DFT results

r2SCAN on HSE06 geometries gives Cd on Ga's site next to Mn on Ga's site in wurtzite GaN [P63mc] (charge 0, spin 3/2, about Cs symmetry, nucleus: Ga with 4 N at 1.94 to 1.97 Å, 3.17 Å from the atom with the most spin, mean of 2 alike) (remark: the isotropic part lacks core polarization; in a test radical the isotropic part was over 25% off the all-electron value) an isotropic hf interaction constant a of ⁶⁹Ga of 14.4 MHz and a Ga-69 dipolar hyperfine constant A_dip (A∥ = A_iso + 2A_dip) of 0.80 MHz.
LAK on r2SCAN geometries predicts that an O atom (bonded to 2 Ga and 1 Zn; 3.00 Å from the defect) at an O vacancy with one H 4.1 Å away (charge -1; as H on metal; the missing O was bonded to 2 Ga and 1 Zn; the metals nearest to the vacant site are Zn at 1.3 Å, Ga at 1.4 Å, Ga at 2.5 Å, Ga at 3.3 Å and Ga at 3.7 Å) in amorphous Ga-Zn-O with Ga:Zn = 2:1 (remark: such values missed their lab check; a learned potential made the glass; metals trap two of the electrons; includes a lasting rearrangement of the glass) has a C_Q(¹⁷O) of 4.52 MHz.